First-principles data

compound & symmetry & system & functional & remark & result \\
\hline
HCrO2 & Cc & - & r2SCAN meta-GGA & - & lattice constant a 5.882 Å; lattice constant b 8.690 Å; lattice constant c 5.690 Å \\
MgCo6Zn6 & Immm & - & HSE06 hybrid DFT & - & density of states within about 0.4 eV of the Fermi level 0.233 states/eV per atom; spin polarisation near the Fermi level 22.68 %; largest spin moment on one atom 1.892 μB \\
tetragonal Al5Cu4Rh(101) surface & P4/m & slab thickness = 10.9 Å & vdW-DF & - & work function 4.3 eV \\
trigonal SnZr2HfS8 & P3m1 & antimony dopant on a sulfur site (site 1 of 8), sublattice concentration 1/24 & MACE-MPA-0+D3(BJ) (machine-learned potential) & - & substitution energy 1.7 eV \\
monoclinic Al4GaP4As(010) surface & Cm & slab thickness = 3.9 Å & r2SCAN meta-GGA & - & ionization energy 6.1 eV \\
NaZnSb & P4/nmm & neutral Na vacancy, under -1.5% of biaxial strain in the (001) plane, 24-atom cell, from the pure elements & TPSS & doubtful: it includes the strain energy of another functional's geometry & formation energy 1.0 eV \\
monoclinic Sc6GeTe3S2 & C2 & - & DFT (PBEsol) & - & volume 21 Å³/atom \\
layered MoLiO2 & R-3m & - & HSE12s & - & theoretical band gap 0.0 eV \\
monoclinic IrLaCa2Sr & P2/m & rhodium dopant on an iridium site, sublattice concentration 1/6 & DFT (PBEsol) & - & substitution energy 0.0 eV \\
NiAs-type AlP & P63/mmc & - & WC & - & density of states within about 0.4 eV of the Fermi level 0.191 states/eV per atom \\
SnS2 & - & ultrathin sheet & r2SCAN meta-GGA & - & lattice constant a 3.670 Å; mean distance to the nearest neighbour 2.574 Å; height between the outermost atoms 2.925 Å; mean distance from S to its 3 nearest neighbours 2.574 Å \\
monoclinic Co7Nb2 & C2/m & - & DFT (PBEsol) & - & formation energy -0.1 eV/atom \\
Mn6Fe3Co2Ge & Cmmm & - & optPBE-vdW & doubtful: it includes the strain energy of another functional's geometry & formation energy 0.0 eV/atom \\
tetragonal AlRbO2 & I-42d & - & SevenNet-l3i5 (machine-learned potential) & - & formation energy -2.5 eV/atom \\
hexagonal Sn3ZnZr5 & P6_3/mcm & gallium dopant on a tin site, sublattice concentration 1/12 & MACE-MPA-0 (machine-learned potential) & - & substitution energy 0.4 eV \\
Y5Si3 & P63/mcm & - & AM05 & - & density of states within about 0.4 eV of the Fermi level 0.685 states/eV per atom \\
cubic RhAsTe(001) surface & P2_13 & slab thickness = 9.2 Å & DFT-LDA & doubtful: it includes the strain energy of another functional's geometry & surface energy 1.1 J/m2 \\
tetragonal Ni2Fe3Mn & P4mm & - & DFT (PBEsol) & - & formation energy 0.1 eV/atom \\
tetragonal Zn4BeS5(100) surface & I-4m2 & slab thickness = 3.7 Å & mBEEF & - & electron affinity 2.9 eV \\
tetragonal PdPt4Fe & P4/mmm & - & DFT-LDA & - & theoretical band gap 0.0 eV \\
orthorhombic Mo4Nb3Ti & Pmmm & - & r2SCAN meta-GGA & - & lattice constant a 3.208 Å; lattice constant b 4.527 Å; lattice constant c 9.048 Å \\
L21-AlNi2Ti(110) surface & - & slab thickness = 4.1 Å & MEAM (force field) & - & surface energy 1.9 J/m2 \\
hexagonal AgMg3Ca2 & P6_3/mmc & lead dopant on a silver site, sublattice concentration 1/6 & DFT (PBEsol) & - & density of states within about 0.4 eV of the Fermi level 0.600 states/eV per atom \\
orthorhombic CrSc2SbO8 & Cmmm & - & r2SCAN meta-GGA & - & lattice constant a 6.513 Å; lattice constant b 6.726 Å; lattice constant c 6.156 Å \\